{"formula": "amorphous InGaZn₄O₇ with an amorphous HfO₂ overlayer", "case": "Zn vacancy with added H (charge -1; 1.4 Å into the amorphous InGaZn4O7 from the interface; nearest its centre are H at 1.5 Å, O at 2.0 Å and O at 2.0 Å) in a stack", "xc": "PBEsol on HSE06 geometries", "remark": "atoms' shifts narrowly missed their lab check; one small model of the interface; includes a wider rearrangement of the stack; the passivant doesn't stay bonded at the defect", "initial-state Hf 4f binding-energy shift caused by the defect (one atom 2.6 Å from the defect's centre) [eV]": 0.21, "initial-state O 1s binding-energy shift caused by the defect (one atom 3.1 Å from the defect's centre) [eV]": 0.07, "initial-state Zn 2p binding-energy shift caused by the defect (one atom 3.2 Å from the defect's centre) [eV]": 0.43, "initial-state O 1s binding-energy shift caused by the defect (one atom 3.5 Å from the defect's centre) [eV]": 0.35, "initial-state Zn 2p binding-energy shift caused by the defect (mean over 2 atoms 3.7 Å from the defect's centre) [eV]": -0.11, "initial-state O 1s binding-energy shift caused by the defect (one atom 3.7 Å from the defect's centre) [eV]": -0.76}
{"formula": "HfO₂/SiO₂ (IL)/Si(110)", "case": "O vacancy (charge 0; 3.5 Å into the amorphous HfO2 from the SiO2/HfO2 interface nearest the channel's upper face; nearest its centre are Hf at 2.0 Å, Hf at 2.1 Å and O at 2.1 Å) in a stack", "xc": "PBEsol on HSE06 geometries", "remark": "atoms' shifts narrowly missed their lab check; one small model of the interface", "initial-state Hf 4f binding-energy shift caused by the defect (one atom 2.0 Å from the defect's centre) [eV]": -0.10, "initial-state Hf 4f binding-energy shift caused by the defect (one atom 2.1 Å from the defect's centre) [eV]": -0.04, "initial-state O 1s binding-energy shift caused by the defect (one atom 2.1 Å from the defect's centre) [eV]": 0.32, "initial-state Hf 4f binding-energy shift caused by the defect (one atom 2.6 Å from the defect's centre) [eV]": -0.14, "initial-state O 1s binding-energy shift caused by the defect (one atom 2.7 Å from the defect's centre) [eV]": 0.06, "initial-state O 1s binding-energy shift caused by the defect (one atom 2.8 Å from the defect's centre) [eV]": 0.06}
{"formula": "Hf0.5Zr0.5O2/SiO2 on Si(001)", "case": "O vacancy (charge 0; 2.8 Å into the amorphous Hf0.5Zr0.5O2 from the SiO2/Hf0.5Zr0.5O2 interface nearest the channel's lower face; nearest its centre are Hf at 2.1 Å, Zr at 2.1 Å and Zr at 2.3 Å) in a stack", "xc": "PBEsol on HSE06 geometries", "remark": "atoms' shifts narrowly missed their lab check; one small model of the interface", "initial-state Hf 4f binding-energy shift caused by the defect (one atom 2.1 Å from the defect's centre) [eV]": -0.05, "initial-state Zr 3d binding-energy shift caused by the defect (one atom 2.1 Å from the defect's centre) [eV]": -0.30, "initial-state Zr 3d binding-energy shift caused by the defect (one atom 2.3 Å from the defect's centre, the lower in value of 2 sorts there) [eV]": -0.40, "initial-state Zr 3d binding-energy shift caused by the defect (one atom 2.3 Å from the defect's centre, the higher in value of 2 sorts there) [eV]": -0.31, "initial-state O 1s binding-energy shift caused by the defect (one atom 2.5 Å from the defect's centre, the lower in value of 2 sorts there) [eV]": 0.03, "initial-state O 1s binding-energy shift caused by the defect (one atom 2.5 Å from the defect's centre, the higher in value of 2 sorts there) [eV]": 0.16}